HSE06 predicts that BaIr2O6 (P-31m) has a density of states within about 0.4 eV of the Fermi energy of 0.145 states/eV per atom. EV93 gives a neutral Ni-site vacancy (next to 8 Cu and 4 Ni) in CoNi4Cu3 (P2/m) (32-atom cell) a density of states within about 0.4 eV of the Fermi energy of 1.121 states/eV per atom, an electron spin polarization in an energy window around E_F of -56.08 %, a total magnetic moment per cell of 13.19 Bohr magnetons and a maximum local spin moment of 1.785 Bohr magnetons.